Simulation summary

r2SCAN run on orthorhombic CuAl (Cmcm, no. 63) finished: plasma frequency = 8.07 eV, rms Fermi velocity = 11.8 ×10⁵ m/s, resistivity times mean free path = 9.16 ×10⁻¹⁶ Ω m², lowest plasma frequency = 6.68 eV, highest plasma frequency = 8.82 eV, resistivity times mean free path along best axis = 7.69 ×10⁻¹⁶ Ω m²
r2SCAN run on tetragonal HfZr₆Al (P4/mmm, no. 123) finished: plasma frequency = 3.17 eV, rms Fermi velocity = 2.69 ×10⁵ m/s, resistivity times mean free path = 14.4 ×10⁻¹⁶ Ω m², lowest plasma frequency = 2.61 eV, highest plasma frequency = 3.41 eV, resistivity times mean free path along best axis = 12.7 ×10⁻¹⁶ Ω m²
r2SCAN run on rhombohedral CaAg₂Au₉ (R-3m, no. 166) finished: plasma frequency = 5.76 eV, rms Fermi velocity = 9.68 ×10⁵ m/s, resistivity times mean free path = 14.9 ×10⁻¹⁶ Ω m², lowest plasma frequency = 5.30 eV, highest plasma frequency = 6.60 eV, resistivity times mean free path along best axis = 11.5 ×10⁻¹⁶ Ω m²
r2SCAN run on trigonal Sc₃NiPt₂ (P-3m1, no. 164) finished: plasma frequency = 5.47 eV, rms Fermi velocity = 5.80 ×10⁵ m/s, resistivity times mean free path = 9.92 ×10⁻¹⁶ Ω m², lowest plasma frequency = 5.40 eV, highest plasma frequency = 5.51 eV, resistivity times mean free path along best axis = 9.77 ×10⁻¹⁶ Ω m²
r2SCAN run on NbRu3Al2 (P4/mmm) finished: plasma frequency = 4.69 eV, rms Fermi velocity = 6.02 ×10⁵ m/s, resistivity times mean free path = 14.4 ×10⁻¹⁶ Ω m², lowest plasma frequency = 4.57 eV, highest plasma frequency = 4.75 eV, resistivity times mean free path along best axis = 13.3 ×10⁻¹⁶ Ω m²
r2SCAN run on La7Ru2Ag2 (Cmmm) finished: plasma frequency = 2.55 eV, rms Fermi velocity = 2.82 ×10⁵ m/s, resistivity times mean free path = 23.3 ×10⁻¹⁶ Ω m², lowest plasma frequency = 2.37 eV, highest plasma frequency = 2.79 eV, resistivity times mean free path along best axis = 19.9 ×10⁻¹⁶ Ω m²
r2SCAN run on monoclinic Mn₂VSe₄ (C2/m, no. 12) finished: plasma frequency = 2.00 eV, rms Fermi velocity = 2.79 ×10⁵ m/s, resistivity times mean free path = 37.7 ×10⁻¹⁶ Ω m², lowest plasma frequency = 1.66 eV, highest plasma frequency = 2.23 eV, resistivity times mean free path along best axis = 31.8 ×10⁻¹⁶ Ω m²
r2SCAN run on MgPt2Al (Fm-3m) finished: plasma frequency = 7.98 eV, rms Fermi velocity = 9.94 ×10⁵ m/s, resistivity times mean free path = 7.88 ×10⁻¹⁶ Ω m²
r2SCAN run on tetragonal ordered Hf₀.₅Zr₀.₅PdCuIn (P-4m2, no. 115) finished: plasma frequency = 4.02 eV, rms Fermi velocity = 5.44 ×10⁵ m/s, resistivity times mean free path = 17.3 ×10⁻¹⁶ Ω m², lowest plasma frequency = 3.95 eV, highest plasma frequency = 4.05 eV, resistivity times mean free path along best axis = 17.1 ×10⁻¹⁶ Ω m²
r2SCAN run on tetragonal Pd₂CuGa (I4/mmm, no. 139) finished: plasma frequency = 7.09 eV, rms Fermi velocity = 10.7 ×10⁵ m/s, resistivity times mean free path = 10.6 ×10⁻¹⁶ Ω m², lowest plasma frequency = 6.08 eV, highest plasma frequency = 8.77 eV, resistivity times mean free path along best axis = 7.12 ×10⁻¹⁶ Ω m²
r2SCAN run on tetragonal La₂NiAg (P4/mmm, no. 123) finished: plasma frequency = 4.76 eV, rms Fermi velocity = 4.31 ×10⁵ m/s, resistivity times mean free path = 10.2 ×10⁻¹⁶ Ω m², lowest plasma frequency = 4.65 eV, highest plasma frequency = 4.81 eV, resistivity times mean free path along best axis = 9.86 ×10⁻¹⁶ Ω m²
r2SCAN run on Ca7Pd3 (P63mc) finished: plasma frequency = 2.46 eV, rms Fermi velocity = 3.40 ×10⁵ m/s, resistivity times mean free path = 29.7 ×10⁻¹⁶ Ω m², lowest plasma frequency = 2.08 eV, highest plasma frequency = 3.08 eV, resistivity times mean free path along best axis = 20.0 ×10⁻¹⁶ Ω m²
r2SCAN run on cubic BaLaRh₄ (F-43m, no. 216) finished: plasma frequency = 4.08 eV, rms Fermi velocity = 4.24 ×10⁵ m/s, resistivity times mean free path = 13.5 ×10⁻¹⁶ Ω m²
r2SCAN run on SrPd3Si (Imma) finished: plasma frequency = 3.86 eV, rms Fermi velocity = 5.42 ×10⁵ m/s, resistivity times mean free path = 19.0 ×10⁻¹⁶ Ω m², lowest plasma frequency = 3.42 eV, highest plasma frequency = 4.07 eV, resistivity times mean free path along best axis = 16.6 ×10⁻¹⁶ Ω m²
r2SCAN run on HfTi3Mn8 (P3m1) finished: plasma frequency = 1.85 eV, rms Fermi velocity = 1.88 ×10⁵ m/s, resistivity times mean free path = 29.3 ×10⁻¹⁶ Ω m², lowest plasma frequency = 1.49 eV, highest plasma frequency = 2.42 eV, resistivity times mean free path along best axis = 18.2 ×10⁻¹⁶ Ω m²
r2SCAN run on Sc3ZrRu (C2/m) finished: plasma frequency = 2.14 eV, rms Fermi velocity = 2.32 ×10⁵ m/s, resistivity times mean free path = 26.9 ×10⁻¹⁶ Ω m², lowest plasma frequency = 1.62 eV, highest plasma frequency = 2.54 eV, resistivity times mean free path along best axis = 18.8 ×10⁻¹⁶ Ω m²